Computed values

C10H5FN2 [P-1] (at 1.5 GPa) was studied in HSE06+D3(BJ) (remark: doubtful: the cell isn't fully relaxed; without LO-TO splitting), where its highest phonon wavenumber at q = 0 (without LO–TO splitting) equals 3266 1/cm.
Co5Ga6 [Immm] (+2% uniaxial strain along [100]) was studied in r2SCAN, where its average volume per atom equals 12.4 A^3/atom.
Within r2SCAN, Au6InSn [Cmmm] (+0.75% shear strain between [100] and [010]) is found to have an avg. NN distance r_NN of 2.802 angstrom, a distance from tin to the closest atom in its first coordination shell of 2.837 angstrom and a longest Sn bond length in the first coordination shell of 2.998 angstrom.
Within SOGGA11-X, Ga2BPAs2 [Imm2] (+3% biaxial strain in the (001) plane, other dimensions held) is found to have a calculated direct gap E_g,dir of 3.108 eV.